Computed values

amorphous InGaZnO4 with a surface OH concentration of 6.9 per nm², reaction O-Hf(C5H5)(NMe2)2* + H2O → O-Hf(C5H5)(NMe2)(OH)* + HNMe2 (co-reactant's ligand exchange; following O-H* + HfCp(NMe2)3 → O-Hf(C5H5)(NMe2)2* + HNMe2; the grafted Hf is bonded to two O of the surface), surface cell area 1.16 nm² by r²SCAN+rVV10 (remark: one patch of a glass that a learned potential made) => d(Hf-O) of the new bond, product 2.01 angstrom
amorphous Ta2O5 with a surface OH concentration of 4.7 per nm², reaction O-H* + O-HfCl3* → (O)2HfCl2* + HCl (later ligand exchange; following O-H* + HfCl4 → O-HfCl3* + HCl; the grafted Hf is bonded to two O and one OH of the surface), surface cell area 1.27 nm² by r²SCAN+rVV10 (remark: may be largely strain; one patch of a glass that a learned potential made) => d(Hf-O) of the new bond, product 1.95 angstrom